Computed values

With r²SCAN, we obtain for Al0.67Sc0.33N:La (8.33 cat%), layered hexagonal structure with the layers fixed flat (in-plane lattice fixed to that of wurtzite (0001) at 0% biaxial strain, one Al28Sc16La4N48 special quasirandom structure) (remark: not checked against measurements) an energy relative to the wurtzite film of 311.1 meV per formula unit.